Calculations on Mg₂N₄SiSn (I4̄2m, #121) (3 GPa) with DFT-r2SCAN yield a CBM effective mass of 0.26 m_0.
Calculations on PbAl2ZrO6 (Amm2) with TASK yield a CBM effective mass of 2.43 m_0.
With r2SCAN-L, we obtain for AsB₂P (R3m, #160) (+1.2% equibiaxial strain in (101̄0)) a CBM effective mass of 0.32 m_0.
Calculations on O₂Si (P2₁, #4) (shear strain of +3% between the [100] and [010] directions) with DFT-r2SCAN yield a CBM effective mass of 0.55 m_0. In the lab, O2Si (amorphous) shows an electron mass of 0.5 m_e (film, tunnelling effective mass, thermally grown thin oxide, Fowler-Nordheim tunnelling).
With DFT-r2SCAN, we obtain for O₃PbSr (Imma, #74) a CBM effective mass of 0.42 m_0.
With TASK, we obtain for Cd₂GeSe₄ (I4̄2m, #121) a CBM effective mass of 0.27 m_0.
With DFT-PBEsol, we obtain for As₂Be (C2/c, #15) (+0.8% equibiaxial strain in (001)) (remark: doubtful: the gap is so narrow that the bands may be inverted) a CBM effective mass of 0.11 m_0.
Calculations on STeZn₂ (I4̄2d, #122) with HLE17 yield a CBM effective mass of 0.18 m_0.
Calculations on ScInSe3 (P2/m) with DFT-r2SCAN yield a CBM effective mass of 0.29 m_0.
Calculations on B₂CaF₈ (P3̄m1, #164) with mBEEF yield a CBM effective mass of 0.86 m_0.
Calculations on Cu₂KRb₃Sb₂ (Pm, #6) (-3.6% [100] uniaxial strain) with DFT-r2SCAN yield a CBM effective mass of 0.48 m_0.
With DFT-PBEsol, we obtain for Ge₃H₃O₆Y (R3m, #160) (in the ScGe₃O₆H₃ lattice) a CBM effective mass of 0.74 m_0.
With DFT-r2SCAN, we obtain for In2Si2O7 (C2/m) (+1.6% uniaxial strain along [001], other dimensions held) a CBM effective mass of 0.37 m_0.
With TASK, we obtain for CdLiPS₄ (I4̄, #82) a CBM effective mass of 1.62 m_0.
With DFT-PBEsol, we obtain for rocksalt BaO (Fm3̄m, #225) (shear strain of +3% between the [001] and [110] directions) (remark: doubtful) a CBM effective mass of 0.49 m_0. When unstrained BaO (phase not stated) is measured, the electron mass is 0.59 m_e (600 K, Hall mobility).
Calculations on Cl₂O₂S (Fdd2, #43) with r2SCAN+D3(BJ) (remark: doubtful: it relaxed to a cell whose proportions differ from the given one's by over 8%) yield a CBM effective mass of 1.27 m_0.
With DFT-PBEsol, we obtain for Bi2Te3O10 (C2/c) a CBM effective mass of 2.89 m_0.
Calculations on HgTe₃Zn₂ (P1, #1) with DFT-PBEsol (remark: doubtful: the gap is so narrow that the bands may be inverted) yield a CBM effective mass of 0.08 m_0.
With AM05, we obtain for BaO₆PbSn₂ (Amm2, #38) (+1% equibiaxial strain in (001)) a CBM effective mass of 0.42 m_0.
Calculations on fcc Ar with rVV10 yield a CBM effective mass of 0.54 m_0. In the lab, Ar (Fm-3m) shows an electron mass of 0.5 m_e (solid, from Wannier series of Xe impurity, impurity exciton spectra).
Calculations on C8H14O4 (P1) (-1% biaxial strain in the (010) plane) with HSE06+D3(BJ) (remark: doubtful: the cell may not be fully relaxed) yield a CBM effective mass of 6.15 m_0.
Calculations on HfSe₆Sn₂ (C2/m, #12) with DFT-r2SCAN yield a CBM effective mass of 0.89 m_0.
With HISS+SOC, we obtain for CsZn2I5 (C2) a CBM effective mass of 0.36 m_0.
With LAK, we obtain for Al₃BP₃Sb (Amm2, #38) a CBM effective mass of 0.44 m_0.